compound & space group & case & theory & result \\
\hline
monoclinic Cd2Si2AsP3 & No. 5 & at 600 kelvin & r2SCAN meta-GGA & lattice thermal conductivity (a) 4.5 W/(m K); lattice thermal conductivity (b) 4.4 W/(m K); lattice thermal conductivity (c) 4.7 W/(m K) \\
tetragonal K4CoO4 & No. 137 & at 300 kelvin & r2SCAN+U & lattice thermal conductivity 1.5 W/(m K); isotopically pure lattice thermal conductivity 1.5 W/(m K); lattice thermal conductivity in 100 nm grains 1.3 W/(m K); lattice thermal diffusivity 0.74 mm²/s; isochoric heat capacity 2.04 MJ/(m³ K); heat capacity weighted anharmonic linewidth percent of frequency 5.7 \\
orthorhombic AlPS4 (aluminum thiophosphate) & No. 23 & at 600 kelvin & r2SCAN+rVV10 & lattice thermal conductivity (a) 8.1 W/(m K) \\
Ti2Ni2AlSb & I-42d & at 300 K & r2SCAN meta-GGA & lattice thermal conductivity (a) 13 W/(m K); lattice thermal conductivity (b) 13 W/(m K); lattice thermal conductivity (c) 12 W/(m K) \\
rhombohedral Mg4SnGe & No. 166 & at 600 kelvin & r2SCAN meta-GGA & lattice thermal conductivity 2.8 W/(m K); isotopically pure lattice thermal conductivity 2.9 W/(m K); lattice thermal conductivity in 100 nm grains 2.3 W/(m K); lattice thermal diffusivity 1.7 mm²/s; isochoric heat capacity 1.72 MJ/(m³ K); heat capacity weighted anharmonic linewidth percent of frequency 3.0 \\
Ag3VSe3S & R3m & at 300 K & r2SCAN+rVV10 & lattice thermal conductivity (a) 1.0 W/(m K); lattice thermal conductivity (b) 1.0 W/(m K); lattice thermal conductivity (c) 1.4 W/(m K) \\
GaAl3N4 & Pm & at 600 K & r2SCAN meta-GGA & lattice thermal conductivity 57 W/(m K); isotopically pure lattice thermal conductivity 57 W/(m K); lattice thermal conductivity in 100 nm grains 26 W/(m K); lattice thermal diffusivity 17 mm²/s; isochoric heat capacity 3.40 MJ/(m³ K); heat capacity weighted anharmonic linewidth percent of frequency 0.62 \\
monoclinic AuSbO3 & No. 12 & at 600 kelvin & r2SCAN meta-GGA & lattice thermal conductivity (a) 7.0 W/(m K); lattice thermal conductivity (b) 4.8 W/(m K); lattice thermal conductivity (c) 7.7 W/(m K) \\